compound & space group & functional & remark & result \\
\hline
monoclinic Sr2Mg2GaSn & P2_1/m & PET-OMAD-S (machine-learned potential) & - & Voigt–Reuss–Hill shear modulus 20.05 GPa; Young's modulus E in the Hill approximation 49.93 GPa; highest Γ-point phonon frequency of the simulation cell 227.0 cm⁻¹; Hill-averaged Poisson ratio 0.245; speed of sound (longitudinal, polycrystalline) 3.836 km s⁻¹; S-wave velocity of the polycrystalline material 2.229 km s⁻¹ \\
MgBeZn2O4 & I-42m & SevenNet-l3i5 (machine-learned potential) & - & Voigt–Reuss–Hill shear modulus 55.32 GPa; Young's modulus E in the Hill approximation 146.8 GPa; stiffness matrix element C11 186.2 GPa; stiffness matrix element C12 118.2 GPa; stiffness matrix element C13 123.2 GPa; stiffness matrix element C33 174.1 GPa \\
BaPt2Au3 & P6/mmm & DFT (PBEsol) & - & Voigt–Reuss–Hill shear modulus 47.99 GPa; Young's modulus E in the Hill approximation 128.2 GPa; stiffness matrix element C11 165.9 GPa; stiffness matrix element C12 91.17 GPa; stiffness matrix element C13 109.6 GPa; stiffness matrix element C33 247.3 GPa \\
orthorhombic BaSn2O3 & Cmcm & MACE-MPA-0 (machine-learned potential) & - & Voigt–Reuss–Hill shear modulus 16.66 GPa; Young's modulus E in the Hill approximation 42.89 GPa; Hill-averaged Poisson ratio 0.287; speed of sound (longitudinal, polycrystalline) 3.227 km s⁻¹; S-wave velocity of the polycrystalline material 1.763 km s⁻¹; Debye temperature from elastic constants 209.5 K \\
orthorhombic CsRbTlSb & Imm2 & DFT (r2SCAN) & - & Voigt–Reuss–Hill shear modulus 6.44 GPa; Young's modulus E in the Hill approximation 16.67 GPa; Hill-averaged Poisson ratio 0.294; speed of sound (longitudinal, polycrystalline) 2.071 km s⁻¹; S-wave velocity of the polycrystalline material 1.119 km s⁻¹ \\
K2TlFeO4 & I-4 & N12 & not the ground state & Voigt–Reuss–Hill shear modulus 13.20 GPa; Young's modulus E in the Hill approximation 36.07 GPa; stiffness matrix element C11 97.75 GPa; stiffness matrix element C12 37.15 GPa; stiffness matrix element C13 42.56 GPa; stiffness matrix element C33 37.91 GPa \\
monoclinic Ga2AlAsTeS2 & Cm & MACE-MPA-0 (machine-learned potential) & - & Voigt–Reuss–Hill shear modulus 22.95 GPa; Young's modulus E in the Hill approximation 59.20 GPa; highest Γ-point phonon frequency of the simulation cell 348.1 cm⁻¹; energy of mixing ΔE_mix (reference states: Ga2AlAsTe3 and Ga2AlAsS3, both in space group Cm) 25.03 meV atom⁻¹; Hill-averaged Poisson ratio 0.290; speed of sound (longitudinal, polycrystalline) 4.339 km s⁻¹ \\
Ti2IrRh5 & I4/mmm & PET-MAD-S 1.6 (machine-learned potential) & - & Voigt–Reuss–Hill shear modulus 128.2 GPa; Young's modulus E in the Hill approximation 322.6 GPa; highest Γ-point phonon frequency of the simulation cell 265.7 cm⁻¹; energy of mixing ΔE_mix (reference states: TiIr3 and TiRh3, both in space group Pm-3m) -4.518 meV atom⁻¹; Hill-averaged Poisson ratio 0.258; speed of sound (longitudinal, polycrystalline) 5.761 km s⁻¹ \\
tetragonal Ti3Ru2Cu & P4/mmm & PET-OMAD-S (machine-learned potential) & - & Voigt–Reuss–Hill shear modulus 76.04 GPa; Young's modulus E in the Hill approximation 198.8 GPa; stiffness matrix element C11 307.1 GPa; stiffness matrix element C12 108.4 GPa; stiffness matrix element C13 126.5 GPa; stiffness matrix element C33 223.1 GPa \\
Sn4BiAsP & P21/m & MACE-MPA-0 (machine-learned potential) & doubtful: it relaxed to a cell whose proportions differ from the given one's by over 8% & Voigt–Reuss–Hill shear modulus 15.25 GPa; Young's modulus E in the Hill approximation 40.83 GPa; highest Γ-point phonon frequency of the simulation cell 201.2 cm⁻¹; energy of mixing ΔE_mix (reference states: Sn4BiP2 and Sn4BiAs2, both in space group R-3m) 2.129 meV atom⁻¹; Hill-averaged Poisson ratio 0.339; speed of sound (longitudinal, polycrystalline) 2.997 km s⁻¹ \\
hexagonal In2PAs & P-6m2 & PET-MAD-S 1.6 (machine-learned potential) & - & Voigt–Reuss–Hill shear modulus 14.44 GPa; Young's modulus E in the Hill approximation 40.57 GPa; stiffness matrix element C11 99.99 GPa; stiffness matrix element C12 57.04 GPa; stiffness matrix element C13 49.66 GPa; stiffness matrix element C33 125.1 GPa \\
tetragonal Cs2AlHF4 & P4/mmm & hybrid DFT (HSE06) & - & Voigt–Reuss–Hill shear modulus 14.14 GPa; Young's modulus E in the Hill approximation 35.47 GPa; stiffness matrix element C11 46.85 GPa; stiffness matrix element C12 5.47 GPa; stiffness matrix element C13 15.87 GPa; stiffness matrix element C33 50.61 GPa \\